a-InGaZnO (In:Ga:Zn = 4:2:3), O atom (neighbours Ga at 1.90 Å (which has 3 O), In at 2.07 Å (5 O), In at 2.33 Å (6 O), In at 2.40 Å (5 O); 2.42 Å from the defect) at an O vacancy (charge 0; the missing O was bonded to 2 In and 1 Ga; nearest metals Ga at 1.6 Å, In at 1.8 Å, In at 1.9 Å, In at 3.1 Å and Ga at 3.3 Å) by r2SCAN meta-GGA (remark: such values missed their lab check; a learned potential made the glass) -> ¹⁷O QCC (C_Q) 3.86 MHz, η_Q 0.83
TiCl3(ads) → TiCl2(ads) + Cl(ads) on TiSi2(111) (C54 phase, Si termination, Si precoverage 13.2 nm⁻²), 1.36 nm² cell by rev-vdW-DF2 (remark: this method puts whole depositions too far uphill; the surface itself rearranges; an adsorbed state may be short-lived; the search may have missed a lower arrangement of the layer) -> reaction energy with each species adsorbed separately -0.09 eV
clean (110) facet of W, reaction HfI4 → HfI3* + I* at a full inhibitor layer of bis(dimethylamino)dimethylsilane (bound by SiMe2(NMe2)2 → SiC4H12N* + C2H6N*; 1.3 per nm²), less one molecule per cell,, 1.48 nm² cell, gas at 10 Pa by transition-state theory on optB88-vdW//r2SCAN+rVV10 (remark: not checked against measurements; the product can fall back, so it assumes a further step that takes 1 s; with estimated vibrations) -> log10 of the site-normalised net rate (s⁻¹) at 150 °C, parallel reactions not considered 3.9, log10 of the site-normalised net rate (s⁻¹) at 250 °C, parallel reactions not considered 3.7, log10 of the site-normalised net rate (s⁻¹) at 350 °C, parallel reactions not considered 3.4
carbon (Fd-3m, #227), Pt on a lattice site, charge -1, 3 unpaired electrons, no free-carrier scattering, 1e20 defects/cm³ by HSE06 (partly with r2SCAN force constants) + T-matrix and Boltzmann transport (remark: the same calculation in r2SCAN missed its lab check on dopants that give free carriers; leaves out scattering by the defect's spin or reorientation; from a small supercell, whose images affect the defect strongly) -> ⟨τ_ph-def⁻¹⟩ at 4 THz (mass difference only) 30 ns⁻¹, ⟨τ_ph-def⁻¹⟩ at 6 THz (mass difference only) 1600 ns⁻¹, ⟨τ_ph-def⁻¹⟩ at 8 THz (mass difference only) 230 ns⁻¹, ⟨τ_ph-def⁻¹⟩ at 12 THz (mass difference only) 76 ns⁻¹, ⟨τ_ph-def⁻¹⟩ at 16 THz (mass difference only) 55 ns⁻¹, ⟨τ_ph-def⁻¹⟩ at 24 THz (mass difference only) 75 ns⁻¹
180° wall with an (010) wall plane in the polar o-phase (Pca2_1) of Hf0.875Zr0.125O2, with the tetragonal pattern reversed and the polar layers in register, which is locally Pbca, one random arrangement of 168 sites by r2SCAN+rVV10 -> a (single domain) 5.236 angstrom, lattice constant b (of a single domain) 5.023 Å, single-domain lattice constant c 5.048 angstrom
a-InGaZnO (In:Ga:Zn = 2:2:1), Ga atom (bonded to 4 O at 1.79 to 1.88 Å), defect-free, quenched sample 5 by r2SCAN with semicore states (remark: such values missed their lab check; a learned potential made the glass; the sign means little, as η is near 1) -> ⁷¹Ga quadrupole coupling constant (C_Q) -19.4 MHz
clean (0001) facet of Ru, reaction Hf(NEtMe)4 → Hf(NEtMe)3* + NEtMe* (Hf(NEtMe)4 = tetrakis(ethylmethylamido)hafnium) at a full inhibitor layer of butylphosphonic acid (bound by BuPO3H2 → PC4H10O3* + ½ H2; 5.7 per nm²), 1.57 nm² cell, gas at 10 Pa by transition-state theory on r2SCAN+rVV10 (remark: not checked against measurements; a surface atom is drawn up, over an unknown barrier; from a constrained structure, not a true saddle; the final products' energy is unknown; the reference layer relaxed to a lower form; the top may be a constrained point on the way into the layer; with estimated vibrations) -> log10 of the site-normalised net rate (s⁻¹) at 150 °C, parallel reactions not considered -84.6, log10 of the site-normalised net rate (s⁻¹) at 250 °C, parallel reactions not considered -69.7, log10 of the site-normalised net rate (s⁻¹) at 350 °C, parallel reactions not considered -59.6
gaseous Mo(iPr)F5, name: pentafluoro(isopropyl)molybdenum by ωB97M-V//ωB97X-D3(BJ) -> contribution of carbon 2p atomic orbitals to the molecular orbital that loses an electron on vertical ionization 39 %, contribution of molybdenum 4d atomic orbitals to the molecular orbital that loses an electron on vertical ionization 27 %, contribution of fluorine 2p atomic orbitals to the molecular orbital that loses an electron on vertical ionization 16 %, contribution of hydrogen 1s atomic orbitals to the molecular orbital that loses an electron on vertical ionization 13 %, hole-orbital RMS radius (vertical ionisation) 1.9 angstrom
gaseous Mo(CO)2(PH3), name: dicarbonyl(phosphine)molybdenum by ωB97X-D3(BJ) -> Mo–C distance (center to ligand) 1.888 angstrom, r(Mo-P) 2.295 angstrom, C–Mo–C angle 86 °, θ(C–Mo–P) 86 °
Ir(111), with a quarter layer of O in fcc hollows (2×2), surface Ir atom (bonded to 2 H and 9 Ir; 1.1 Å below the adsorbate-free surface's top heavy atom) beside reacted H2 (split into 2 × H (on Ir)), coverage 0.98 per nm² by r2SCAN+rVV10 (remark: other products may be lower) -> smallest bond length d(Ir–H) 1.58 angstrom, longest Ir–H bond length 1.78 angstrom, min. Ir-Ir bond distance 2.70 angstrom, d_max(Ir–Ir) 2.79 angstrom
an isolated pair of neutral Ne and Cs atoms, lowest electronic state found, relative to the separate atoms by scalar-relativistic CCSD(T) (remark: not checked against measurements) -> interaction energy ΔE_int at 0.6 Å 624.6 eV, interaction energy ΔE_int at 0.7 Å 390.5 eV, interaction energy ΔE_int at 0.8 Å 243.2 eV, interaction energy ΔE_int at 0.9 Å 150.9 eV, interaction energy ΔE_int at 1 Å 95.72 eV, interaction energy ΔE_int at 1.1 Å 62.77 eV
short-circuited NiSi2(111)/Al0.75Sc0.25N(0001)/NiSi2(111) capacitor with a wurtzite film and Si-terminated electrodes, 8 cation planes thick, ordered alloy with zigzag chains of the rarer cation, fluorite-type NiSi2 strained to fit the film, abrupt single-domain model by HSE06 band edges on the r2SCAN+rVV10 line-up (remark: this method missed its lab check) -> φ_Bn at the interface where P points from the electrode into the film 2.51 eV, electron Schottky barrier height with polarization pointing toward the interface 2.44 eV, p-type Schottky barrier with polarisation pointing away from the interface 2.46 eV, hole barrier height for polarization directed toward the interface 2.54 eV
gaseous ICl2⁺, cation of: iodine dichloride by ωB97M-V//ωB97X-D3(BJ) -> multiplicity of the electronic ground state 1
gas-phase reaction Ag(NEt2) → AgH + EtN=CHMe by transition-state theory on ωB97M-V//PBE0-D3(BJ) (remark: not checked against measurements) -> log10[k∞(200 °C)/s⁻¹] -2.2, log10[k∞(300 °C)/s⁻¹] 0.6, log10[k∞(400 °C)/s⁻¹] 2.5
the reactant complex of the gas-phase ligand exchange Si(CH3)3(N(CH3)2) + SiH2Cl2 → SiCl(CH3)2(N(CH3)2) + SiH2ClCH3, singlet by ωB97X-D3(BJ) -> interatomic distance R(Si-C) for the bond cleaved during the reaction 1.86 angstrom, Mayer bond order of the Si–C bond broken in the reaction 1.19, interatomic distance R(Si-Cl) for the bond cleaved during the reaction 2.07 angstrom, Mayer bond order of the Si–Cl bond broken in the reaction 1.07, Si–Cl separation for the bond created by the reaction 3.50 angstrom, MBO(Si–Cl) for the bond formed during the reaction 0.03
a-Si3N4 surface bearing 4.3 NH2 groups and 4.3 NH groups per nm², reaction Ru(tmm)(CO)3 → Ru(tmm)(CO)2* + CO (Ru(tmm)(CO)3 = tricarbonyl(trimethylenemethane)ruthenium) at a full inhibitor layer of butylamine (bound by BuNH2 → C4H11N*; 1.7 per nm²), 1.16 nm² cell by HSE06-D3(BJ)//r2SCAN+rVV10 (remark: not checked against measurements; an unconfirmed saddle; its edge-sharing tetrahedra may be unusually reactive; one patch of a glass that a learned potential made; the reference layer relaxed to a lower form; the slab has a lower form) -> TS energy relative to separated reactants 1.14 eV, energy barrier with respect to the adsorbed state 1.93 eV, transition-state energy difference between the inhibited and uninhibited surfaces (inhibited − uninhibited, each at its best site) 0.30 eV
CH2C(O)CHC(O)O adsorbed on Cu(111) by RPBE//rev-vdW-DF2 (remark: the same calculation in rev-vdW-DF2 missed its lab check) -> ΔE_form with CH4, H2O and H2 gases as the energy reference 8.41 eV
elementary step NO* → N* + O* on N/Ti-terminated TiN(100) by rev-vdW-DF2 (remark: this method missed its lab check) -> reaction barrier measured from the adsorbed reactant 0.88 eV
hydroxylated hexagonal La2O3(0001), with 10.0 OH per nm², reaction aniline → NHPh* + H* (by N-H scission), 1.20 nm² cell, gas at 10 Pa by transition-state theory on optB88-vdW//r2SCAN+rVV10 (remark: r2SCAN+rVV10 missed its lab check on sticking probabilities; includes a rearrangement of the surface; the product can fall back, so it assumes a further step that takes 1 s; the product is barely a minimum; the slab has a lower form; the surface has many forms, and lower ones may exist; with estimated vibrations) -> log10 of the site-normalised net rate (s⁻¹) at 150 °C, parallel reactions not considered -5.4, log10 of the site-normalised net rate (s⁻¹) at 250 °C, parallel reactions not considered -7.0, log10 of the site-normalised net rate (s⁻¹) at 350 °C, parallel reactions not considered -8.2, log10 of the site-normalised net rate (s⁻¹) at 450 °C, parallel reactions not considered -9.0
wurtzite Al0.75Sc0.25N with Ga on 16.7% of the cation sites, (0001) film at +1% biaxial strain, one quasi-random Al28Sc12Ga8N48 cell by r2SCAN+rVV10 -> mean net Bader charge of Al 2.49 e, mean net Bader charge of Ga 1.64 e, mean net Bader charge of Sc 1.89 e, mean net Bader charge of N -2.20 e
Hf(HI)(NH)I* formation from Hf(NH2)I2* on Hf/N-terminated HfN(100) by RPBE//rev-vdW-DF2 (remark: this method puts whole depositions too far uphill; the program warned about an electronic state) -> reaction energy with each species adsorbed separately 1.88 eV
MeNH2 adsorbed on Si(100)-(2×1), with one Cl on each dimer atom, coverage 0.85 per nm², intact by CCSD(T)-corrected RPA+rSE//r2SCAN+rVV10 (remark: not checked against measurements) -> adsorption energy (negative if bound) -0.39 eV
one Cl atom adsorbed on the bare (0001) surface of α-Al2O3 by r2SCAN+rVV10 -> nearest O neighbor distance in the transition-state geometry of the most favorable hop 2.42 angstrom, height above the topmost atom of the clean surface at the saddle point of the lowest-barrier hop 2.11 angstrom, QTAIM (Bader) charge at the saddle point of the lowest-barrier hop -0.31 e, abs(μ_spin) on the adatom (Hirshfeld, easiest-hop saddle) 0.62 Bohr magnetons
reaction 3 MoH2Cp2(g) + 1/2 Si2H6(g) → Mo3Si(s) + 6 CpH(g) + 3/2 H2(g) by ωB97M-V with measured sublimation enthalpies and rev-vdW-DF2's formation energy of the solid (remark: this method missed its lab check) -> reaction enthalpy ΔH at T = 298 K -2.65 eV
baddeleyite (zirconium oxide), Pb-on-Zr substitution by r2SCAN with HSE06 band edges (remark: spin-orbit coupling matters here, and is left out; the host's gap may be too narrow; the carriers probably lie mostly on the host's atoms) -> transition level (0/2-) above E_v 3.03 eV, transition level (0/2-) below E_c 2.17 eV
gas-phase silylation Ru(EtCp)(dmpd) + SiH4 → Ru(EtCp)(SiH3) + Hdmpd, Hdmpd: 2,4-dimethyl-1,3-pentadiene, dmpd: 2,4-dimethylpentadienyl by PBE0-D3(BJ)//ωB97X-D3(BJ) (remark: not checked against measurements) -> Δ_rH(298 K) 210.0 kJ mol⁻¹
Nb4N3 (I4/mmm, #139), Cu interstitial by r2SCAN meta-GGA -> QTAIM atomic charge q(Cu) -1.06 e, Cu site moment, m(Cu) 0.0 Bohr magnetons, relaxation volume ΔV_rel 11.0 Å³, shortest copper-niobium distance 2.32 angstrom
gas-phase reaction Ti(NMe2)3(OEt) → Ti(NMe2)3 + OEt by a collision-limit estimate on CCSD(T)//PBE0-D3(BJ) (remark: not checked against measurements) -> log10(k∞,max/s⁻¹) at 200 °C -31.2, log10(k∞,max/s⁻¹) at 300 °C -22.3, log10(k∞,max/s⁻¹) at 400 °C -16.0
gaseous SiEtCl2, name: dichloro(ethyl)silicon by binary-encounter-Bethe (BEB) theory on Hartree-Fock orbitals with an ωB97M-V threshold (remark: not checked against measurements) -> maximum total EI cross section 14.4 Å², electron energy at the ionization cross section maximum 70 eV
cleavage of the Si–C bond in Si(OH)2F-CH3, a molecular model of low-k organosilicate glass, by aqueous HF, 3 further explicit waters, etchant at 1 mol/L, an alternative to the lowest path found, associative path by ωB97M-V/SMD//B3LYP-D4 (remark: this method missed its lab check) -> activation free energy at 25 °C (largest rise from the reactants or any earlier minimum) 151.9 kJ mol⁻¹
amorphous phase of LaAlO3, reaction La-O + H2O → La-OH + H-O of one molecule with one La-O bond, at one 2.5 Å bond picked as typical, with the attacked La bonded to 8 O, and the leaving O to 1 Al and 3 La at angles of 92°, 98° and 104° to the bond by r2SCAN on r2SCAN+rVV10 geometries (remark: barely checked against measurements; a learned potential made the glass; other bonds change too; probably about 0.2 eV too low, to judge by coupled cluster on molecules; the search is unsure in glasses with a metal; includes the molecule's move from another atom, where it may react more easily; the attacked bond doesn't fully break; a higher saddle may lie on the way) -> E_TS − E(lowest state of the molecule beside the bond) 0.93 eV
Mo(C6H6)2 adsorbed on Mo(110) by rev-vdW-DF2 (remark: this method missed its lab check on binding energies) -> ΔG_ads (harmonic approximation, 200 °C, 10 Pa) -0.88 eV, ΔG_ads (harmonic approximation, 300 °C, 10 Pa) -0.63 eV, ΔG_ads (harmonic approximation, 400 °C, 10 Pa) -0.39 eV